crystal; case; functional; remark; PE vs. resting slab + distant projectile [eV]
(0001) surface of graphite; one impact of a neutral 5 eV Ar atom, incident at 45° from the normal, on a line that passes 1.90 Å from C at the top and 1.47 Å from C at the top, slab at 0 K, at the moment of the greatest force on the projectile; RPBE on r2SCAN geometries; "not checked against measurements; one trajectory, not a mean"; 2.04